Calculated properties

With DFT (r2SCAN), we obtain for SnS-structured SnS in the monolayer limit (at -1% biaxial strain, in a form with no polar shift, on the polar form's lattice) (remark: not checked against measurements) an energy difference ΔE relative to the polar phase of 196.36 meV per 4-atom cell.
With DFT (PBEsol), we obtain for an SnS-type monolayer of SnSe (at +1% biaxial strain, in a form with no polar shift, on the polar form's lattice) (remark: not checked against measurements) an energy difference ΔE relative to the polar phase of 1.31 meV per 4-atom cell.
Calculations on an SnS-type monolayer of GeSe (at +1% biaxial strain, in a form with no polar shift, on the polar form's lattice) with r²SCAN+rVV10 (remark: not checked against measurements) yield an energy difference ΔE relative to the polar phase of 604.09 meV per 4-atom cell.
Calculations on monolayer GeS in the SnS structure (at -1% biaxial strain, in a form with the cell's two metals shifted opposite ways, on the polar form's lattice) with DFT (PBEsol) (remark: not checked against measurements) yield an energy difference ΔE relative to the polar phase of 78.23 meV per 4-atom cell.
Calculations on an SnS-type monolayer of SnTe (at -2% strain along the armchair axis with the other axis held, in a form with the polar displacement turned along the zigzag axis, on the polar form's lattice) with r²SCAN+rVV10 (remark: not checked against measurements) yield an energy difference ΔE relative to the polar phase of 0.65 meV per 4-atom cell.